Calculated properties

Q: What does PET-OMat-S (machine-learned potential) give for Hf3NbC2Si2 [P3m1]?
A: The formation energy is -0.76 eV atom⁻¹.